DFT results

## Ba2HoSbO6 (space group Fm-3m), -1.5% biaxial strain in the (001) plane
PBEsol results
remark: not the ground state; doubtful: the cells may be in different spin or electronic states, so their differences needn't come from the stated change
energy relative to the unstrained cell: 18.87 meV/atom

## cubic aluminium antimonide (space group F-43m), -1% (111) biaxial strain
PET-OMat-S+D3(BJ) (machine-learned potential) results
energy relative to the unstrained cell: 2.087 meV/atom
mean in-plane stress, positive in tension: -1.177 GPa

## monoclinic Br1 Cl3 K1 Na2 Tl1 (space group Pm), +1.5% (001) biaxial strain
SevenNet-0 (machine-learned potential) results
energy relative to the unstrained cell: 1.114 meV/atom
mean in-plane stress, positive in tension: 0.405 GPa

## pyrite-type cadmium peroxide, -1.2% (110) biaxial strain
PET-OMAD-S (machine-learned potential) results
energy relative to the unstrained cell: 1.789 meV/atom
mean in-plane stress, positive in tension: -1.884 GPa